Computed values

## Y₃C(112̄0) surface in R3̄m, No. 166, 8.9 Å thin film
r2SCAN+SOC results
average DOS within approximately ±0.2 eV of the Fermi level: 0.996 states/eV per atom

## Ru2Ni3Al5 in Cmmm, (100) surface, 4.1 Å film
DFT-PBEsol results
average DOS within approximately ±0.2 eV of the Fermi level: 0.730 states/eV per atom

## ZnCuAs in F4̄3m, No. 216
r2SCAN+rVV10 results
average DOS within approximately ±0.2 eV of the Fermi level: 0.222 states/eV per atom
average vF: 8.094 10⁵ m/s

## NiIrMo₂Ge₂ in P4̄m2, No. 115
HSEsol results
average DOS within approximately ±0.2 eV of the Fermi level: 0.594 states/eV per atom

## Al₅Pd₂Ba(010) surface in Immm, No. 71, 7.3 Å thin film
DFT-r2SCAN results
average DOS within approximately ±0.2 eV of the Fermi level: 0.612 states/eV per atom

## CuPd₈, (110)-oriented film, thickness ≈ 12 Å, indexed as {100} in the underlying cubic cell
DFT-PBEsol results
average DOS within approximately ±0.2 eV of the Fermi level: 1.651 states/eV per atom

## Co3PtPd in R3m, (11-20) surface, 9.2 Å film
optPBE-vdW results
average DOS within approximately ±0.2 eV of the Fermi level: 1.113 states/eV per atom
near-EF spin polarization: -67.97 %
maximum local spin moment: 1.990 μB

## ordered CoGa₀.₅Al₀.₅, (110)-oriented film, approx. thickness 8 Å, Hf instead of the outermost Al
HSEsol results
average DOS within approximately ±0.2 eV of the Fermi level: 0.233 states/eV per atom

## Sc3Pd2Ni in P-3m1, (10-10) surface, 7.9 Å film
DFT-HSE06 results
average DOS within approximately ±0.2 eV of the Fermi level: 0.666 states/eV per atom

## TiNiSi2, (100) film, about 11 Å thick (on the ordered crystal's own axes), with Zr for the outermost Ti
DFT-PBEsol results
average DOS within approximately ±0.2 eV of the Fermi level: 0.712 states/eV per atom

## Hf5C4N in C2/m, (100) surface, 9.4 Å film
HISS results
average DOS within approximately ±0.2 eV of the Fermi level: 0.360 states/eV per atom

## In₂AuPd₂(100) surface in P4/mbm, No. 127, 7.4 Å thin film
v2-sregTM results
average DOS within approximately ±0.2 eV of the Fermi level: 0.394 states/eV per atom